Computed values

- WMoMnB2 (Cmmm), -2.25% biaxial strain in the (001) plane: PET-OMat-S (machine-learned potential) E(ε) − E(0) 11.69 meV per atom, half-trace of the in-plane stress tensor (compression negative) -7.822 GPa
- Sn2WMoSe8 (Imm2), +2.4% uniaxial strain along [001], other dimensions held: r²SCAN+rVV10 DOS within ~0.4 eV of EF 0.183 states/eV per atom, E(ε) − E(0) 5.604 meV per atom, uniaxial stress (tension positive) 3.360 GPa
- AlB5N6 (P-62m), -1.5% uniaxial strain along [1-100]: PBE+D3(BJ) mean transverse strain ε_trans 0.249 %
- RhCuCd4 (I422): PBEsol cell volume per atom 18.2 A^3/atom
- Na2CoRuO4 (C2/m), +0.8% biaxial strain in the (100) plane: PET-OMat-S (machine-learned potential) E(ε) − E(0) 0.870 meV per atom, half-trace of the in-plane stress tensor (compression negative) 1.514 GPa
- Mn2AlB2 MAB phase, +1% uniaxial strain along [100]: PBE maximum first-shell Al–neighbour separation r_max 2.274 angstrom, mean transverse strain ε_trans -0.291 %
- Y2InGaO6 (P-6m2): r2SCAN (remark: doubtful: it includes the strain energy of another functional's geometry) formation energy per atom -2.90 eV/atom
- HfSn3S8 (Cmmm), at 1.5 GPa: PBEsol cell volume per atom 21.8 A^3/atom